crystal & case & functional & remark & bond distance R(Cl–Al) [Å] & z coordinate relative to the highest non-hydrogen atom of the slab without adsorbate [Å] \\
\hline
hydroxylated ZnO(10-10) surface of wurtzite with 3.0 terminal OH, 3.0 bridging OH and 3.0 H2O molecules per nm² & Cl atom (in AlCl2; bonded to Al; one of 2 alike) of the adsorbed product of the step O-H* + AlCl3 → O-AlCl2* + HCl, adsorbed at an areal density of 0.75/nm² & r2SCAN+rVV10 & the product may have lower forms & 2.14 & 1.2 \\